β-Si3N4 (P63/m), Ce-for-Si substitution
functional: DD-RSH-CAM
remark: not checked against measurements
emission maximum assuming radiative hole capture by a center of charge -1: 1.73 eV
PL FWHM (300 K, hole capture, initial charge -1): 0.92 eV

monoclinic Al7InN8 (Cm), Nb-for-Al substitution, ordered-alloy cell, site 4b, N coordination number 4, mean interatomic distance to these N atoms 1.90 Å
functional: r2SCAN with HSE06 band edges
remark: such peaks were too low in GaN
emission maximum assuming radiative hole capture by a center of charge +1: 1.94 eV

cubic Al3InAs4 (P-43m), Hf-for-Al substitution, chemically ordered alloy
functional: r2SCAN with HSE06 band edges + a polaron self-interaction correction
remark: such peaks were too low in GaN; this method missed its lab check on levels
emission maximum assuming radiative hole capture by a center of charge 0: 1.50 eV

CdTe, Mo-for-Cd substitution
functional: r2SCAN+rVV10 with HSE06 band edges
remark: such peaks were too low in GaN
photoluminescence peak energy for radiative recombination of a conduction-band electron with the defect in charge state +2: 0.76 eV

InAl3P4 (P-43m), Hf on In's site, an ordered alloy
functional: r2SCAN with HSE06 band edges + a polaron self-interaction correction
remark: such peaks were too low in GaN; this method missed its lab check on levels
emission maximum assuming radiative hole capture by a center of charge 0: 1.77 eV

tetragonal AlGaSb2 (P-4m2), Re-for-Al substitution, chemically ordered alloy
functional: r2SCAN+rVV10 with HSE06 band edges
remark: such peaks were too low in GaN
photoluminescence peak energy for radiative recombination of a conduction-band electron with the defect in charge state +1: 0.82 eV

monoclinic Al7BN8 (Cm), Ca-for-Al substitution, ordered-alloy cell, site 4b, N coordination number 4, mean interatomic distance to these N atoms 1.90 Å
functional: r2SCAN with HSE06 band edges + a polaron self-interaction correction
remark: a lower state may be missing; such peaks were too low in GaN; this method missed its lab check on levels
photoluminescence peak energy for radiative recombination of a conduction-band electron with the defect in charge state 0: 2.81 eV

InAlP2 (P-4m2), Ni on In's site
functional: r2SCAN with HSE06 band edges
remark: such peaks were too low in GaN; this method missed its lab check on levels
photoluminescence peak energy for radiative recombination of a conduction-band electron with the defect in charge state 0: 1.27 eV

orthorhombic Ta3N5, Gd-for-Ta substitution, 4c site, 6-fold coordinated by nitrogen, average site–N distance 2.08 Å
functional: r2SCAN with HSE06 band edges
remark: such peaks were too low in GaN
photoluminescence peak energy for radiative recombination of a conduction-band electron with the defect in charge state +2: 0.80 eV

cubic Al4Sb3As (P-43m), Zr-for-Al substitution, chemically ordered alloy
functional: r2SCAN+rVV10 with HSE06 band edges + a polaron self-interaction correction
remark: such peaks were too low in GaN; this method missed its lab check on levels
emission maximum assuming radiative hole capture by a center of charge 0: 0.90 eV

cubic AlGa7As8 (F-43m), Ta-for-Ga substitution, alloy with ordered site occupancy, 4a crystallographic site with 4 adjacent arsenic atoms, 2.46 Å away on average
functional: r2SCAN with HSE06 band edges
remark: such peaks were too low in GaN
photoluminescence peak energy for radiative recombination of a conduction-band electron with the defect in charge state +1: 0.79 eV

In3AlAs4 (P-43m), Ag on Al's site, an ordered alloy
functional: r2SCAN+rVV10 with HSE06 band edges
remark: such peaks were too low in GaN
emission maximum assuming radiative hole capture by a center of charge -2: 0.46 eV